TiNb2Ru3 (P4/mmm, No. 123) / BEEF-vdW / V/N 15.6 Å³ per atom